Simulation summary

Na2Cu5Si4O14 (space group P-1) by r2SCAN+U → bulk modulus K 65 GPa
HgIn4Te2Se (space group P2/m) by r2SCAN+rVV10 → bulk modulus K 46 GPa
CuPt-ordered GaAlAs2 by r²SCAN → volume per atom 22.8 Å³/atom
SnVO4 (space group Cmmm) by Boltzmann equation in r2SCAN+U (remark: without scattering by spins) → r2SCAN+U Boltzmann-transport phonon thermal conductivity anisotropy factor (highest/lowest direction) at T = 300 K 1.73, lattice thermal conductivity along the least conductive direction at 300 K (BTE, r2SCAN+U) 16.27 W/mK, directionally averaged κ_L at 300 K (BTE, r2SCAN+U) 22.31 W/mK